{"compound": "W2STe3", "space_group": "Pmn21", "system": "neutral W vacancy (next to 3 S and 3 Te), 24-atom cell, from the pure elements", "method": "r²SCAN+rVV10", "E_form [eV]": 3.49}
{"compound": "ordered In0.6Al0.4As0.8Sb0.2(010) slab", "space_group": "Imm2", "system": "thickness t = 8.5 Å", "method": "HSE06", "computed band gap [eV]": 1.27}